Computed values

monoclinic HfO2 (P21/c), Tc on Hf's site, net spin 2 μB at charge +1 and 3 μB at charge 0 by DD-r2SCAN (remark: such values missed their lab check) => vertical emission energy if radiative (electron capture at charge +1) 2.82 eV, vertical photoionization energy (electron release from charge 0) 5.80 eV